Formula & Method & Remark & log10 of the upper limit to the rate constant in s⁻¹ at 300 °C in 100 Pa of N2 \\
\hline
gas-phase reaction CH2CCHNH2 → CHCCHNH2 + H & a collision-limit estimate on ωB97M(2)//PBE0-D3(BJ) with Lindemann falloff & not checked against measurements & -15.1 \\
the gas-phase reaction Ni(PF3)4 → Ni(PF3)3 + PF3 & a collision-limit estimate on CCSD(T)//PBE0-D3(BJ) with Lindemann falloff & not checked against measurements & 5.4 \\